Compound & Space group & System & Method & Remark & Result \\
\hline
H-saturated Si(110) (one H bonded to each top Si atom) after 9.6 H per nm² has been adsorbed & - & removal of one surface atom as SiH3(g), in-plane supercell area: 1.25 nm2 & RPBE//r2SCAN+rVV10 & not checked against measurements; a rebuilt layer, which a real surface needn't reach; an upper bound & E$_{removal}$ (easiest site found, any ligands from the surface) 2.89 eV \\
WAl12 & Im-3 & r2SCAN structure & r2SCAN + spin-orbit coupling & - & ρ₀ × λ, isotropic constant electron mean free path 23.2 ×10⁻¹⁶ Ω m² \\
bare Ru(0001) & - & C atom (bonded to 3 H and Si; one of 3 alike) of intact adsorbed trimethyl(pyrrolidino)silane, coverage 0.99 per nm² & r2SCAN ΔSCF on r2SCAN+rVV10 geometries & not checked against measurements & initial-state part of the C 1s shift (relative to C bonded to 3 H and Si in gaseous SiMe3(NC4H8), after adding the adsorbate-free surface's work function) 1.93 eV \\
hydroxylated (0001) surface of α-Al$_2$O$_3$ with a bridging OH density of 15.3 nm⁻² & - & reaction O-H* + Hf(NEt2)4 → O-Hf(NEt2)3* + HNEt2 (first ligand exchange), 1.37 nm² simulation cell & transition-state theory on rev-vdW-DF2//r2SCAN+rVV10 & r2SCAN+rVV10 missed its lab check on barriers; a higher saddle may lie on the way & base-10 logarithm of the rate constant (s⁻¹) at 100 °C, with the adsorbed state as the initial state 3.9; base-10 logarithm of the rate constant (s⁻¹) at 200 °C, with the adsorbed state as the initial state 5.8; base-10 logarithm of the rate constant (s⁻¹) at 300 °C, with the adsorbed state as the initial state 7.0; base-10 logarithm of the rate constant (s⁻¹) at 400 °C, with the adsorbed state as the initial state 7.8 \\
HfO$_2$($\bar{1}$11) (monoclinic, clean surface) & - & surface O atom (bonded to 3 Hf, and to Hf of the adsorbate; 0.2 Å below the adsorbate-free surface's top heavy atom) beside the adsorbed product of the step HfCl4 → HfCl3* + Cl*, surface coverage 0.76 nm⁻² & HSE06 ΔSCF on r2SCAN+rVV10 geometries & its lab check passed, but had no case like this; the product may have lower forms & E$_B$(O 1s) (adsorbate-free surface E$_{vac}$ = 0, calibrated to one experimental line) 536.00 eV; binding energy offset of the oxygen 1s photoemission peak from the substrate's own peak 0.52 eV \\
H atom transfer from adsorbed CH$_2$C to the Si-terminated Mo$_5$Si$_3$(110) surface, leaving CHC* & - & - & RPBE//rev-vdW-DF2 & not checked against measurements & energy of reaction with all species adsorbed separately 0.47 eV \\
freestanding (100)-oriented cubic fluorite CeO$_2$ (Fm-3m) film 2 cation layers thick & - & zero adsorbate coverage & HSE06 on r2SCAN+rVV10 geometries & this method missed its lab check; it may have no barrier to the lower form; only metastable; the k-mesh can miss a band edge & bulk-based ionization potential (IP) of the surface with higher E$_{vac}$ 7.27 eV; bulk-based ionization potential (IP) of the surface with lower E$_{vac}$ 7.22 eV \\
gas-phase reaction HfCl4 + SiH3OH → Hf(OSiH3)Cl3 + HCl & - & second reactant: a molecular model of a lone silanol, in its smallest model; surface modeled: silica & ωB97X-D3(BJ) & - & interatomic distance R(Hf-O) of the newly created bond in the first product 1.90 angstrom; MBO(Hf–O) for the new bond in the first product 1.11; q_Hf (Hirshfeld, product 1) 0.74 e; d(H–Cl) of the new bond in the second product 1.28 angstrom; H–Cl Mayer bond order in the second product (new bond) 0.99 \\
aqueous cleavage of the Si-O bond of Si(OH)3-OAs(OH)2 (a cluster model of arsenic-doped oxide) by water (helped by H3PO4) & - & extra explicit waters: 3, etchant: 1 M, mechanism: associative & ωB97M-V/SMD//B3LYP-D4 & this method missed its lab check & Gibbs energy of activation at 25 °C taken as the largest increase from the reactants or any preceding minimum 73.6 kJ/mol; decadic logarithm of the Eyring–Polanyi rate per bond in s⁻¹ at 25 °C with etchant at 1 mol dm⁻³ -0.1; log10 of the bimolecular Eyring rate constant per bond (L mol⁻¹ s⁻¹, 25 °C, dilute limit) -0.1 \\
aqueous reaction HF + [B(OH)3(OSiH3)]⁻ → [BF(OH)3]⁻ + SiH3(OH) & - & non-ionized species at 1 mol·L⁻¹ in pure water, solvent not modeled explicitly & LC-ωPBE-D3(BJ)/SMD//B3LYP-D4 & ωB97M-V favors borates' fluorination far too much, to judge by measurements; the continuum hydrates HF too weakly; continuum solvation is poor at so high a charge & reaction free energy at 25 °C -50.3 kJ/mol \\
hydroxyl-covered monoclinic ZrO$_2$($\bar{1}$11) with a bridging OH density of 4.5 × 10¹⁴ cm⁻² & - & surface O atom (bonded to 2 H and Zr; donating an H bond to O; 0.9 Å above the adsorbate-free surface's top heavy atom) beside reacted MeSO3H (split into CH3O3S (on Zr) and H (on O)), surface coverage 0.75 nm⁻² & r2SCAN ΔSCF on r2SCAN+rVV10 geometries & its lab check passed, but had no case like this; other products may be lower & E$_B$(O 1s) (adsorbate-free surface E$_{vac}$ = 0, calibrated to one experimental line) 538.68 eV; binding energy offset of the oxygen 1s photoemission peak from the substrate's own peak 4.02 eV; initial-state O 1s chemical shift referenced to the substrate signal 1.97 eV; final-state contribution to the O 1s core-level shift relative to the substrate peak 2.05 eV \\
interstitial O atom near the interface of a Si$_4$O$_5$N$_2$ layer on Si(001) & - & 8.1 Å into the Si from interface 1, bonded to 2 Si at charge 0 & DFT-HSE06 & one site in one model & total spin magnetization in charge state 0 0.00 μ_B; O–Si bond length, the shortest bond of the O atom, in charge state 0 1.617 angstrom; IAO atomic charge of O for the defect in charge state 0 -0.92 e \\
gas-phase reaction GaBr3 + HF → GaFBr2 + HBr & - & - & transition-state theory on ωB97M-V//PBE0-D3(BJ) & not checked against measurements; the saddle lies below the separated products; the barrier from the reactants' complex may be much higher & log10 of the pseudo-first-order rate coefficient (s⁻¹) at 200 °C under 100 Pa of the co-reactant 0.7; log10 of the pseudo-first-order rate coefficient (s⁻¹) at 300 °C under 100 Pa of the co-reactant 1.2; log10 of the pseudo-first-order rate coefficient (s⁻¹) at 400 °C under 100 Pa of the co-reactant 1.5 \\
(10$\bar{1}$0) slab in vacuum with 6 cation layers cleaved from bulk wurtzite AlN (space group P6_3mc) & - & double-sided adsorption, 2 H$_2$O per side per (2×1) cell of 31 Å² & r2SCAN+rVV10 & not checked against measurements & mean cation–O bond length for 3-coordinate O at the surface 1.81 angstrom; mean Bader charge of 3-coordinate oxygen at the surface -1.70 e; average M–OH bond length for surface OH coordinated to 1 cation 1.73 angstrom; mean net Bader charge of OH attached to 1 cation at the surface -0.85 e \\
alpha-Ga2O3 & R-3c & interstitial Mo, in the growth that favours it most, with chemical potentials relative to the elements of -0.09 eV for Mo & r2SCAN with HSE06 band edges & a lower state may be missing; an unsure finite-size correction; the guest may have taken a host atom's site; not checked against measurements & E$_f$(q = +6, E$_F$ = E$_{VBM}$) -11.38 eV; E$_f$(q = +5, E$_F$ = E$_{VBM}$) -9.95 eV; E$_f$(q = +4, E$_F$ = E$_{VBM}$) -8.03 eV; E$_f$(q = +3, E$_F$ = E$_{VBM}$) -5.31 eV; formation energy ΔE$_f$ with the Fermi level at the center of the bandgap 1.24 eV \\
the gas-phase reaction HN(CH3)2 + cyclo[OSiH2OSiH2] → CH3N(CH3)SiH2OSiH2OH & - & second reactant: a molecular model of a siloxane ring of two Si; surface modeled: silica & ωB97X-D3(BJ) & - & distance between the H and N atoms of the reacting bond in the first reactant 1.01 angstrom; Mayer bond order (MBO) of the reactive H–N bond in the first reactant 0.98; length of the reacting Si–O bond in the second reactant 1.68 angstrom; second-reactant Mayer bond order for the Si–O bond that undergoes reaction 1.06; Hirshfeld charge of the reacting Si atom in the second reactant 0.5 e \\
amorphous In-Ga-Sn-Zn oxide (In:Ga:Sn:Zn = 2:1:1:2) & - & - & DD-PBE0 & a learned potential made the glass; not checked against measurements & high-frequency relative permittivity (ε$_∞$) 3.86 \\
amorphous InGaZnO4 of low density (5.53 g/cm³) & - & Ga atom (bonded to 4 O; 3.94 Å from the defect) at interstitial H (charge -1; as H on metal; nearest metals Zn at 1.6 Å, Zn at 1.7 Å, Zn at 2.9 Å, Zn at 3.1 Å and In at 3.3 Å) & DFT-r2SCAN & not checked against measurements; a learned potential made the glass; usually not the lowest form at this charge; without the cell's charged background, about 0.2 eV higher per unit of positive charge; with the core hole its sign may differ & initial-state chemical shift of the Ga 1s binding energy from its mean in the defect-free film 0.52 eV; initial-state chemical shift of the Ga 1s XPS binding energy from the same atom's defect-free value -0.01 eV \\
the gas-phase dissociation SiCl(NH2)⁺ → Si(NH2)⁺ + Cl & - & - & ωB97M-V//ωB97X-D3(BJ) & not checked against measurements & dissociation energy at 0 K 2.22 eV \\
gaseous CaI2 & - & name: calcium diiodide & ωB97M-V//ωB97X-D3(BJ) & not checked against measurements & IE_v 9.30 eV; adiabatic ionization potential with rearrangement of the cation 8.55 eV; adiabatic electron affinity (EA_a) 1.13 eV \\
gas-phase reaction GaMe2(dmp) → GaMe2 + dmp & - & dmp: 3-dimethylaminopropyl & a collision-limit estimate on ωB97M-V//PBE0-D3(BJ) & not checked against measurements & log10(k∞,max/s⁻¹) at 200 °C -20.2; log10(k∞,max/s⁻¹) at 300 °C -13.0; log10(k∞,max/s⁻¹) at 400 °C -8.0 \\
clean TiN(100) & - & pivalic acid adsorbed, 1.16 nm² periodic slab model & r2SCAN+rVV10 & not checked against measurements & non-dissociative adsorption energy (negative if bound) -1.33 eV \\
C_Se–V_Se complex with both defects in the same Se plane of free-standing monolayer 2H-WSe$_2$ & - & - & DFT-HSE06 & - & favored charge state with the Fermi energy at the gap centre 0.00 e; q$_{max}$ (stable charge states) 0.00 e; lowest thermodynamically stable charge state -1 e \\
Pt2Mo-type VNi2 & Immm & (010) top surface, current in that plane and perpendicular to [100], single crystal with fully diffuse surfaces & r2SCAN + a Boltzmann size-effect model & not checked against measurements; its bulk resistivity comes from a calculation that missed its lab check & 295 K resistivity of a square nanowire, 5 nm × 5 nm cross-section 104 μΩ cm; 295 K resistivity of a square nanowire, 10 nm × 10 nm cross-section 72.8 μΩ cm; 295 K resistivity of a square nanowire, 20 nm × 20 nm cross-section 57.3 μΩ cm \\